Computed values

Compound  Symmetry  Case  expt.  Method  Remark  Result
Ni3Pt5Ge7Si  Pm  Al_{Ge} defect (site 7 of 7), 1 in 21  -  DFT-r2SCAN  -  density of states within about 0.4 eV of the Fermi energy 0.286 states/eV per atom
Sc5Se4  I4/m  Br_{Se} defect, 1 in 12  -  BEEF-vdW  -  density of states within about 0.4 eV of the Fermi energy 0.874 states/eV per atom
Sc4SbS2  P2_1/m  -  -  r2SCAN+SOC  -  density of states within about 0.4 eV of the Fermi energy 0.547 states/eV per atom
Zr2TaS5Te  Cm  -  -  r2SCAN+D3(BJ)  -  density of states within about 0.4 eV of the Fermi energy 0.381 states/eV per atom; Hill shear modulus 22.89 GPa; VRH-averaged elastic modulus E 55.99 GPa; Voigt-Reuss-Hill Poisson ratio ν_VRH 0.223
Co2Cu5Al  Pmm2  -  -  BEEF-vdW  -  density of states within about 0.4 eV of the Fermi energy 0.765 states/eV per atom; spin polarization around the Fermi energy -53.23 %; largest atomic spin magnetic moment 1.412 μB
Ca6Mg5Al  C2/m  neutral Ca vacancy (next to 2 Al, 6 Ca and 6 Mg), 24-atom cell  -  optB88-vdW  -  density of states within about 0.4 eV of the Fermi energy 0.749 states/eV per atom
Hf2Ge  I4/mcm  Mg_{Hf} defect, 1 in 16  -  DFT-r2SCAN  -  density of states within about 0.4 eV of the Fermi energy 0.499 states/eV per atom
Mo2W3Nb2  R-3m  V_{W}⁰ defect (next to 1 Mo, 3 Nb and 4 W), 28-atom cell  -  r2SCAN+SOC  -  density of states within about 0.4 eV of the Fermi energy 0.578 states/eV per atom
Zr2Pt4S6AsSe5  P3m1  middle pair  -  GFN1-xTB (tight binding)  -  density of states within about 0.4 eV of the Fermi energy 0.345 states/eV per atom
Mo2CeCSi2  P4/mmm  Ga_{Si} defect, 1 in 8  -  HSEsol  -  density of states within about 0.4 eV of the Fermi energy 0.496 states/eV per atom
ordered Zr0.625Ti0.375N  P2/m  -  -  DFT-r2SCAN  -  density of states within about 0.4 eV of the Fermi energy 0.372 states/eV per atom
Ga3Zn4AgSr2  P-4m2  Zn_{i}⁰ defect, 30-atom cell  -  DFT-r2SCAN  -  density of states within about 0.4 eV of the Fermi energy 0.384 states/eV per atom
Mg2YPt9  P4/mmm  Sn substituting for Mg, 1 in 4  -  HSE03  -  density of states within about 0.4 eV of the Fermi energy 0.590 states/eV per atom
Cu3Ti4O12  Im-3  W_{Ti} defect, 1 in 8  -  DFT (LDA)  -  density of states within about 0.4 eV of the Fermi energy 0.346 states/eV per atom
Y4C5  Pbam  Zr_{Y} defect (5-fold site), 1 in 16  -  DFT-PBEsol  doubtful: the cells may differ in a second way, such as a distortion that only some of them made, so their differences needn't come from the stated change  density of states within about 0.4 eV of the Fermi energy 0.310 states/eV per atom
MoCr4Pt  F-43m  Fe substituting for Cr, 1 in 16  -  BEEF-vdW  -  density of states within about 0.4 eV of the Fermi energy 1.000 states/eV per atom
Ba2Pd4GaSb3  P-4m2  neutral Sb vacancy (4-fold site), 30-atom cell  -  AM05  -  density of states within about 0.4 eV of the Fermi energy 0.591 states/eV per atom
ordered Hf1.5Zr0.5V2C3N  Pm  -  -  DFT-HSE06  -  density of states within about 0.4 eV of the Fermi energy 0.227 states/eV per atom; enthalpy of mixing ΔH_mix from the R-3m end members Hf2V2C3N and Zr2V2C3N -0.032 meV atom⁻¹
AuPt3  P4/mmm  -  -  DFT-PBEsol  -  density of states within about 0.4 eV of the Fermi energy 1.220 states/eV per atom
TaN  P-62m  Ir substituting for Ta (6-fold site), 1 in 18  -  DFT-PBEsol  -  density of states within about 0.4 eV of the Fermi energy 0.141 states/eV per atom
L21 SnCo2Mn  -  -  ordered moment 4 μB (L2_1, for Mn)  TASK  -  density of states within about 0.4 eV of the Fermi energy 0.587 states/eV per atom; spin polarization around the Fermi energy -23.87 %; largest atomic spin magnetic moment 3.670 μB
Al5Co2  P6_3/mmc  Ru_{Al} defect (next to 6 Al and 6 Co), 1 in 20  -  MS0  -  density of states within about 0.4 eV of the Fermi energy 0.443 states/eV per atom
Zn7Ir5Sr  C2  Au_{Zn} defect (next to 5 Ir, 1 Sr and 4 Zn), 1 in 14  -  DFT-PBEsol  -  density of states within about 0.4 eV of the Fermi energy 0.605 states/eV per atom
ordered Sc2CS0.5Se0.5  Amm2  -  -  BEEF-vdW  -  density of states within about 0.4 eV of the Fermi energy 0.101 states/eV per atom
Al3Pd2IrY3  P31m  -  -  r2SCAN+SOC  -  density of states within about 0.4 eV of the Fermi energy 0.644 states/eV per atom
NiHf2Si2  C2/m  -  -  DFT-r2SCAN  doubtful: the average over energy may be far from the value at the Fermi level itself, and can even change the other way  density of states within about 0.4 eV of the Fermi energy 0.462 states/eV per atom
L12 Pd3Fe  -  Sc_{Fe} defect, 1 in 8  -  DFT-PBEsol  -  density of states within about 0.4 eV of the Fermi energy 0.976 states/eV per atom; spin polarization around the Fermi energy -40.48 %; total spin moment per cell 29.4 μB; largest atomic spin magnetic moment 3.313 μB
NiSc2Mg  P4/mmm  -  -  DFT-PBEsol  -  density of states within about 0.4 eV of the Fermi energy 0.807 states/eV per atom
Al7AuLa2  C222  Tl_{Al} defect (site 5 of 5), 1 in 21  -  v2-sregTM  -  density of states within about 0.4 eV of the Fermi energy 0.360 states/eV per atom
GaHf3N2  P6_3/mmc  P_{N} defect, 1 in 16  -  DFT-PBEsol  -  density of states within about 0.4 eV of the Fermi energy 0.381 states/eV per atom
ordered Zr0.5Ti0.5Te2  P2/m  Sn_{Te} defect (next to 1 Ti and 2 Zr), 1 in 16  -  DFT-r2SCAN  -  density of states within about 0.4 eV of the Fermi energy 0.507 states/eV per atom
Pd2Ti  I4/mmm  Ir_{Pd} defect, 1 in 18  -  BEEF-vdW  -  density of states within about 0.4 eV of the Fermi energy 0.675 states/eV per atom